Simulation summary

## V-Mn-Ru compound V₄MnRu [#65]
r2SCAN results
elastic constant C11: 281 GPa
elastic constant C12: 67.7 GPa
elastic constant C13: 115 GPa
elastic constant C22: 330 GPa
elastic constant C23: 68.4 GPa
elastic constant C33: 287 GPa